Computed values

Formula  Symmetry  Case  Theory  Remark  Net spin moment of the cell [μB]  Largest spin moment on one atom [μB]
monoclinic Al7P4As3  C2  Sn dopant on a P site (Sn_P) (site 2 of 2), site fraction 1/8  r2SCAN  -  0.999  0.223
monoclinic Li2ThTl2S4  C2/m  neutral Li on the Th site (Li_Th), calculated in a cell of 36 atoms  EV93  doubtful: the moment doesn't fit the electron count, so bands are partly filled on this k-mesh  0.785  0.081
tetragonal nickel germanate  I41/amd  In dopant on a Ge site (In_Ge), site fraction 1/4  r2SCAN  -  15  1.632
cubic Mg6ZrO8  Fm-3m  P dopant on an O site (P_O) (5-fold site), site fraction 1/32  r2SCAN  -  1  0.512
o-hafnium oxide  Pca21  Y dopant on a Hf site (Y_Hf), dopant: Y, 6.25%  PBEsol  doubtful: the moment doesn't fit the electron count, so bands are partly filled on this k-mesh  0.845  0.063
tetragonal Tl2PdBr4  P4/mmm  neutral Br on the Tl site (Br_Tl), calculated in a cell of 28 atoms  BLYP  doubtful: the moment doesn't fit the electron count, so bands are partly filled on this k-mesh  1.567  0.531
monoclinic Zn3Ta2O8  C2/c  H dopant on an O site (H_O) (site 3 of 4), site fraction 1/16  r2SCAN  -  1  0.197
trigonal Cd4Zn4S5Te3  P3m1  neutral Zn vacancy (V_Zn) (next to 4 Te), calculated in a cell of 48 atoms  vdW-DF2  doubtful: the moment doesn't fit the electron count, so bands are partly filled on this k-mesh  0.503  0.042
germanium monoxide  -  Al dopant on a Ge site (Al_Ge) in a sheet, dopant: Al, 25%  r2SCAN  -  1  0.098
monoclinic hafnium trisulfide  P21/m  Ir dopant on a Hf site (Ir_Hf), dopant: Ir, 25%  rVV10  -  1  0.362
rhombohedral Li2AgInCl6  R3  neutral Li vacancy (V_Li) (site 1 of 2), calculated in a cell of 30 atoms  PBEsol  -  0.928  0.256
cubic NaAg3HfS4  P-43m  Hg dopant on a Na site (Hg_Na), site fraction 1/4  r2SCAN  -  1  0.366